DFT results

With r²SCAN+rVV10 with HSE06 band edges, we obtain for P in an interstitial position in GeAsSe in Pnna, No. 52 (remark: a lower state may be missing; such peaks were too low in GaN) a PL band maximum ħω_max for radiative capture of a CBM electron in charge state 0 of 0.96 eV.

Calculations on As on Al's site in α-Al2O3 in R-3c with r²SCAN with HSE06 band edges (remark: such peaks were too low in GaN) yield a PL band maximum ħω_max for radiative capture of a CBM electron in charge state +2 of 2.23 eV.

Calculations on Pb at the B position in h-boron nitride with r²SCAN+rVV10 with HSE06 band edges + a polaron self-interaction correction (remark: such peaks were too low in GaN; this method missed its lab check on levels) yield a PL band maximum ħω_max for radiative capture of a CBM electron in charge state 0 of 2.70 eV.

Calculations on vanadium at the Si position in zinc-blende silicon carbide with r²SCAN with HSE06 band edges + a polaron self-interaction correction (remark: such peaks were too low in GaN; this method missed its lab check on levels) yield a photoluminescence peak energy for radiative recombination of a valence-band hole with the defect in charge state 0 of 1.13 eV.